Computed values

Crystal	Case	Functional	Remark	Result
adsorbate-free Ge(100) with buckled Ge-Ge dimers in a p(2×2) arrangement	Co atom (bonded to 7 C, and to Ge of the surface) of intact adsorbed CoCp(CO)2, 0.78 nm⁻² coverage	r2SCAN ΔSCF on r2SCAN+rVV10 geometries	not checked against measurements; less sure for a transition metal in a compound	initial-state part of the Co 2p3/2 shift (relative to Co bonded to 7 C in gaseous CoCp(CO)2) 2.07 eV
bare monoclinic HfO2(-111)	Co atom (in C12H10Co2O6; bonded to 5 C and Co, and to O of the surface) of reacted dicobalt hexacarbonyl tert-butylacetylene (rearranged), coverage 0.76 per nm²	r2SCAN ΔSCF on r2SCAN+rVV10 geometries	not checked against measurements; other products may be lower; less sure for a transition metal in a compound	initial-state part of the Co 2p3/2 shift (relative to Co bonded to 5 C and Co in gaseous CCTBA) 0.73 eV